{"compound": "Ta5Bi", "space_group": "No. 10", "method": "r²SCAN", "electronic density of states near the Fermi level (within about 0.4 eV) [states/eV per atom]": 0.655}
{"compound": "Sc8As3Se4", "space_group": "No. 12", "system": "Al incorporated on the As sublattice (site 2 of 2), substituted fraction x = 1/6", "method": "r²SCAN", "electronic density of states near the Fermi level (within about 0.4 eV) [states/eV per atom]": 0.465}